Simulation summary

RPBE on r2SCAN geometries run on V substituting for Zr in amorphous Cu50Zr50, averaged over the different sites (remark: not checked against measurements; a learned potential made the glass; only 1 site gave a value; sites were chosen for an easy hop of the host's atom) finished: E_bind to an adjacent Zr vacancy (> 0 for attraction) = -0.28 eV, vacancy-mediated migration barrier into an adjacent Zr vacancy = 0.67 eV
PBEsol on r2SCAN geometries run on Sb substituting for Zr in amorphous Ru50Zr50, averaged over the different sites (remark: not checked against measurements; a learned potential made the glass; only 1 site gave a value; sites were chosen for an easy hop of the host's atom) finished: E_bind to an adjacent Zr vacancy (> 0 for attraction) = 0.30 eV, vacancy-mediated migration barrier into an adjacent Zr vacancy = 0.32 eV
PBEsol on r2SCAN geometries run on Ta substituting for Zr in amorphous ZrB2, averaged over the different sites (remark: not checked against measurements; a learned potential made the glass; some hops differ from the host atom's; sites were chosen for an easy hop of the host's atom) finished: E_bind to an adjacent Zr vacancy (> 0 for attraction) = -0.07 eV, Q − Q_self for the vacancy hop, with Zr as the self-diffusing atom (barrier difference less binding) = 0.88 eV